First-principles data

Within rev-vdW-DF2, LiTlO (Pmmn, no. 59) is found to have an enthalpy of formation of -1.30 eV per atom.

Within DFT-r2SCAN, AgB2 (P6/mmm) is found to have an enthalpy of formation of 0.52 eV per atom.

Measurements on P4O6 (P21/m) find a formation enthalpy of -1640.1 kJ/mol (derived using P4O10 formation enthalpy of -2983.1 kJ/mol). Within DFT-HSE06, phosphorus trioxide (Fdd2, no. 43) is found to have an enthalpy of formation of -1.58 eV per atom.

Within DFT-r2SCAN, HoThSbO2 (I4mm, no. 107) is found to have an enthalpy of formation of -3.05 eV per atom.

ThHg3 (P6_3/mmc, no. 194) was studied in DFT-r2SCAN, where its enthalpy of formation equals -0.31 eV per atom.

Within DFT-r2SCAN, LaNi4Si (Cmmm) is found to have an enthalpy of formation of -0.50 eV per atom.

Within DFT-r2SCAN, Tc2RuSi2 (I4/mmm, no. 139) is found to have an enthalpy of formation of -0.51 eV per atom.

Within DFT-r2SCAN, LiY2AgS4 (C2/m, no. 12) is found to have an enthalpy of formation of -1.83 eV per atom.

Measurements on B3O3F3 (phase not stated) find a formation enthalpy of -2454 kJ/mol (298.15 K, solution calorimetry). Within DFT-r2SCAN, BOF (Pmn21) is found to have an enthalpy of formation of -2.72 eV per atom.

Within DFT-r2SCAN, scheelite-type sodium lanthanum tungstate (I-4, no. 82) is found to have an enthalpy of formation of -2.75 eV per atom.

Within DFT-HSE06, FrLaO2 (P63/mmc) is found to have an enthalpy of formation of -2.54 eV per atom.

Within r²SCAN+D3, barium chloroiodide (Pnma, no. 62) is found to have an enthalpy of formation of -2.62 eV per atom.

In the lab, HgS (cinnabar, P3121) shows a formation enthalpy of -0.301 eV/atom (298 K). Within DFT-HSE06, wurtzite HgS (P63mc) is found to have an enthalpy of formation of -0.25 eV per atom.

ZrTiN2 (R-3m, no. 166) was studied in DFT-r2SCAN, where its enthalpy of formation equals -1.89 eV per atom.

Within r²SCAN+rVV10, Cs2YInBr6 (P2_1/c, no. 14) is found to have an enthalpy of formation of -1.86 eV per atom.

orthorhombic silicon diphosphide (Pbam, no. 55) was studied in DFT-r2SCAN, where its enthalpy of formation equals -0.16 eV per atom.

Ga3Te4Cl (Cm) was studied in r²SCAN+rVV10, where its enthalpy of formation equals -0.55 eV per atom.

Within DFT-r2SCAN, La3CuGe2 (Pnma) is found to have an enthalpy of formation of -0.77 eV per atom.

SbB5As4O20 (C2) was studied in r²SCAN+rVV10, where its enthalpy of formation equals -1.80 eV per atom.

Experimentally, Mg3Si2O5(OH)4 (serpentine) has a formation enthalpy of -1044 kcal/mol (298 K). Within r²SCAN+rVV10, Mg3Si2O5(OH)4 (P6_3cm, no. 185) is found to have an enthalpy of formation of -2.46 eV per atom.

In5S2Cl (I4/mcm, no. 140) was studied in r²SCAN+rVV10, where its enthalpy of formation equals -0.43 eV per atom.

Within DFT-r2SCAN, KAlS2 (Pna21) is found to have an enthalpy of formation of -1.46 eV per atom.

Sn2Te (P-3m1, no. 164) (treated as non-magnetic) was studied in DFT-r2SCAN, where its enthalpy of formation equals 0.01 eV per atom.

antimony(III) oxyfluoride (P2_1/m, no. 11) was studied in r²SCAN+D4, where its enthalpy of formation equals -1.91 eV per atom.